La2PdCu3Ge4 (P-4m2), neutral point defect Ge_Cu (5-fold site), 30-atom supercell, elemental reference states
functional: BEEF-vdW
remark: doubtful: it includes the strain energy of another functional's geometry
defect formation energy: 0.66 eV

Cd2Pb2P3Sb (C2)
functional: r²SCAN
mean interatomic distance between lead and its 4 nearest neighbouring atoms: 2.702 angstrom